Calculated properties

Formula, Symmetry, Method, Result
La2MgPd4Ga3, "P-4m2, No. 115", DFT-r2SCAN, modulus of the magnesium nuclear quadrupole coupling e²Qq/h 2.37 MHz; Mg NQR frequency ν_NQR (highest line) 0.710 MHz
BaScZn2, P4/mmm, DFT-r2SCAN, modulus of the scandium nuclear quadrupole coupling e²Qq/h 18.9 MHz; Sc NQR frequency ν_NQR (highest line) 4.06 MHz; Zn-site V_zz -2.28 ×10²¹ V/m²; Zn quadrupolar asymmetry parameter η_Q 0.00; modulus of the zinc nuclear quadrupole coupling e²Qq/h 6.73 MHz; Zn NQR frequency ν_NQR (highest line) 2.02 MHz